Simulation summary

We ran r2SCAN on the point defect F_{i} in alpha-aluminum oxide (in the lowest form on its migration path) (remark: not checked against measurements) and found that its relaxation volume (charge -1, Fermi level at the valence band top) is 8.5 Å³ and its relaxation volume (charge -1, Fermi level at the conduction band bottom) is 0.6 Å³.
We ran DD-r2SCAN on the point defect Mn_{Ga} in wurtzite gallium nitride (P6_3mc) (in its lowest form at each charge) (remark: not checked against measurements) and found that its relaxation volume (charge 0) is 1.6 Å³, its slope of the formation energy with tensile biaxial strain in the (001) plane (charge 0) is -94 meV/%, its slope of the formation energy with tensile strain under uniaxial stress along [100] (charge 0, minimum over orientations) is -32 meV/% and its slope of the formation energy with tensile strain under uniaxial stress along [100] (charge 0, maximum over orientations) is -32 meV/%.
We ran r2SCAN on the point defect Pd_{i} in alpha-quartz silica (P3_221) (in the lowest form on its migration path) (remark: a rival form or path lies close; not checked against measurements) and found that its relaxation volume (charge +1, Fermi level at the valence band top) is 13.5 Å³ and its relaxation volume (charge +1, Fermi level at the conduction band bottom) is 28.4 Å³.
We ran DD-r2SCAN on the point defect Ta_{Hf} in m-hafnia (in its lowest form at each charge) (remark: not checked against measurements) and found that its relaxation volume (charge +1, Fermi level at the valence band top) is -4.5 Å³, its relaxation volume (charge +1, Fermi level at the conduction band bottom) is -3.2 Å³, its slope of the formation energy with tensile biaxial strain in the (001) plane (charge +1, Fermi level at the valence band top) is 98 meV/% and its slope of the formation energy with tensile strain under uniaxial stress along [100] (charge +1, Fermi level at the valence band top) is 65 meV/%.
We ran HSEsol on the Zn_{Ga}–Ga_{Zn} pair in IGZO (InGaZnO4) (P2/m) (with its cations ordered, in its lowest form at each charge) (remark: not checked against measurements) and found that its relaxation volume (charge +1, Fermi level at the valence band top) is 2.2 Å³ and its relaxation volume (charge +1, Fermi level at the conduction band bottom) is 5.8 Å³.
When the O_{i}–O_{i} pair in 4H-silicon carbide (P6_3mc) (in its lowest form at each charge) is calculated with DD-r2SCAN (remark: not checked against measurements), the relaxation volume (charge -2, Fermi level at the valence band top) is 17.4 Å³, the relaxation volume (charge -2, Fermi level at the conduction band bottom) is 16.4 Å³, the slope of the formation energy with tensile biaxial strain in the (001) plane (charge -2, Fermi level at the valence band top) is -491 meV/%, the slope of the formation energy with tensile strain under uniaxial stress along [100] (charge -2, Fermi level at the valence band top, minimum over orientations) is -259 meV/% and the slope of the formation energy with tensile strain under uniaxial stress along [100] (charge -2, Fermi level at the valence band top, maximum over orientations) is -70 meV/%.
We ran DD-r2SCAN on the point defect S_{N} in beta-silicon nitride (in its lowest form at each charge) (remark: not checked against measurements) and found that its relaxation volume (charge +1, Fermi level at the valence band top) is 11.5 Å³, its relaxation volume (charge +1, Fermi level at the conduction band bottom) is 13.8 Å³, its slope of the formation energy with tensile biaxial strain in the (001) plane (charge +1, Fermi level at the valence band top) is -427 meV/% and its slope of the formation energy with tensile strain under uniaxial stress along [100] (charge +1, Fermi level at the valence band top) is -123 meV/%.
When the N_{i}–Ge_{Al} pair in w-aluminum nitride (in its lowest form at each charge) is calculated with HSE06 (remark: not checked against measurements), the relaxation volume (charge 0) is 10.5 Å³, the slope of the formation energy with tensile biaxial strain in the (001) plane (charge 0) is -257 meV/%, the slope of the formation energy with tensile strain under uniaxial stress along [100] (charge 0, minimum over orientations) is -134 meV/% and the slope of the formation energy with tensile strain under uniaxial stress along [100] (charge 0, maximum over orientations) is -6 meV/%.
We ran DD-r2SCAN on the point defect Ga_{Zr} in monoclinic zirconium dioxide (P2_1/c) (in its lowest form at each charge) (remark: not checked against measurements) and found that its relaxation volume (charge -1, Fermi level at the valence band top) is -1.2 Å³, its relaxation volume (charge -1, Fermi level at the conduction band bottom) is -1.5 Å³, its slope of the formation energy with tensile biaxial strain in the (001) plane (charge -1, Fermi level at the valence band top) is 103 meV/% and its slope of the formation energy with tensile strain under uniaxial stress along [100] (charge -1, Fermi level at the valence band top) is -26 meV/%.
We ran DD-r2SCAN on the H_{i}–Vac_{Be} pair in alpha-beryllium oxide (in its lowest form at each charge) (remark: not checked against measurements) and found that its relaxation volume (charge -1, Fermi level at the valence band top) is 2.8 Å³, its relaxation volume (charge -1, Fermi level at the conduction band bottom) is -5.3 Å³, its slope of the formation energy with tensile biaxial strain in the (001) plane (charge -1, Fermi level at the valence band top) is -115 meV/%, its slope of the formation energy with tensile strain under uniaxial stress along [100] (charge -1, Fermi level at the valence band top, minimum over orientations) is -59 meV/% and its slope of the formation energy with tensile strain under uniaxial stress along [100] (charge -1, Fermi level at the valence band top, maximum over orientations) is -35 meV/%.
When the point defect Be_{i} in wurtzite zinc oxide (in the lowest form on its migration path) is calculated with HSE06 (remark: not checked against measurements), the relaxation volume (charge +2, Fermi level at the valence band top) is 13.7 Å³ and the relaxation volume (charge +2, Fermi level at the conduction band bottom) is 18.9 Å³.
When As on Si's site next to C on Si's site in diamond cubic Si (Fd-3m) (in its lowest form at each charge) is calculated with r2SCAN, the relaxation volume (charge -1, Fermi level at the valence band top) is -16.5 Å³, the relaxation volume (charge -1, Fermi level at the conduction band bottom) is -13.6 Å³, the slope of the formation energy with tensile biaxial strain in the (001) plane (charge -1, Fermi level at the valence band top) is 126 meV/%, the slope of the formation energy with tensile strain under uniaxial stress along [110] (charge -1, Fermi level at the valence band top, minimum over orientations) is -14 meV/% and the slope of the formation energy with tensile strain under uniaxial stress along [110] (charge -1, Fermi level at the valence band top, maximum over orientations) is 132 meV/%.